DFT results

Calculations on cubic BaMg3Pt (Pm-3m, No. 221) with r²SCAN yield a states at the Fermi level per eV per atom of its element (Ba 5d) of 1.24 and a states at the Fermi level per eV per atom of its element (Pt 5d) of 0.10.
Calculations on tetragonal CoRuSe2 (P-4m2, No. 115) with r²SCAN+rVV10 yield a plasma frequency of 3.36 eV, a rms Fermi velocity of 4.78 ×10⁵ m/s, a resistivity times mean free path of 21.2 ×10⁻¹⁶ Ω m², a lowest plasma frequency of 1.23 eV, a highest plasma frequency of 4.02 eV and a resistivity times mean free path along best axis of 14.8 ×10⁻¹⁶ Ω m².
With r²SCAN+rVV10, we obtain for monoclinic YScBr6 (C2, No. 5) a calculated least direct gap of 3.42 eV.
With r²SCAN+rVV10, we obtain for tetragonal Ga2TeSe2 (I41md, No. 109) an electron mass (in the ab plane) of 0.39 m_e and an electron mass (along c) of 0.42 m_e.
With r²SCAN+U, we obtain for monoclinic SrCo(PO4)2 (C2/m, No. 12) a field gradient Vzz (Sr) of -8.99 ×10²¹ V/m², a field gradient's asymmetry (Sr) of 0.14, a quadrupole coupling size (Sr) of 66.3 MHz, a highest NQR line (Sr) of 11.0 MHz, a field gradient Vzz (Co) of -11.0 ×10²¹ V/m² and a field gradient's asymmetry (Co) of 0.30.
With r²SCAN, we obtain for orthorhombic YMnRu (Imma, No. 74) a magnetic moment of 0.00 μB/atom.
Calculations on UCoAs2 (P4/nmm) with r²SCAN yield a unscreened plasma energy of free electrons of 3.62 eV, a least unscreened plasma energy over polarisations of 1.31 eV, a lowest plasmon of 17.60 eV, a sunlight absorbed by an opaque piece of 47 %, a daylight through a 10 nm film of 25 % and a width of hyperbolic range of 0.00 eV.
With HSE, we obtain for cubic Tl3SbSe3 (P213, No. 198) a calculated band gap of 1.51 eV.